Crystal & System & Method & Remark & Shortest distance from the molecule's Cl to the surface's Hf [angstrom] & Shortest distance from the molecule's O to the surface's Hf [angstrom] & Shortest distance from the molecule's Mo to the surface's O [angstrom] & Precursor Mo height above the top non-hydrogen atom of the undisturbed layer [angstrom] & Total Bader charge of the adsorbed molecule [e] \\
\hline
bare amorphous HfO2 & MoO2Cl2 adsorbed on a full inhibitor layer of butanethiol (bound by BuSH → C4H9S* + H*; 0.8 per nm²), 1.19 nm² cell & r²SCAN+rVV10 & one patch of a glass that a learned potential made & 2.77 & 2.13 & 1.95 & -0.5 & -0.20 \\